First-principles data

compound, space group, method, shear modulus G [GPa], elastic modulus [GPa]
TaVB₃, Cmcm, r²SCAN, 224, 536